Simulation summary

formula & symmetry & theory & result \\
\hline
CaLaRhPd & Amm2 & r2SCAN meta-GGA & principal EFG component V$_{zz}$ at the Ca site 1.07 ×10²¹ V/m²; electric field gradient asymmetry η at the calcium nucleus 0.81; Ca quadrupolar coupling magnitude 1.06 MHz; highest Ca NQR frequency 0.211 MHz; principal EFG component V$_{zz}$ at the La site 2.00 ×10²¹ V/m²; electric field gradient asymmetry η at the lanthanum nucleus 0.16 \\
thallium vanadium sulfide (TlV$_5$S$_8$) & Cm, No. 8 & r2SCAN meta-GGA & principal EFG component V$_{zz}$ at the Tl site -5.59 ×10²¹ V/m²; electric field gradient asymmetry η at the thallium nucleus 0.53 \\
silver niobate (AgNbO$_3$) & Cmcm, No. 63 & r2SCAN meta-GGA & principal EFG component V$_{zz}$ at the Nb site 0.43 ×10²¹ V/m²; electric field gradient asymmetry η at the niobium nucleus 0.65; Nb quadrupolar coupling magnitude 3.29 MHz; highest Nb NQR frequency 0.530 MHz \\
Sr-Fe-Sn compound SrFe$_2$Sn$_2$ & Pmmn, No. 59 & r2SCAN meta-GGA & principal EFG component V$_{zz}$ at the Sn site 15.6 ×10²¹ V/m²; electric field gradient asymmetry η at the tin nucleus 0.04 \\